Simulation summary

crystal  case  theory  remark  (+2/+1) charge transition level above the a-In₂O₃ VBM [eV]
Al substituting for In, with F added, near the a-HfO₂/a-In₂O₃ interface  distance from interface 1 into the amorphous In₂O₃: 6.7 Å  HISS  one site in one model; includes a wider rearrangement of the stack; involves a charge at which the stack's own anions bond to each other; the same calculation in HSE06 missed its lab check  1.66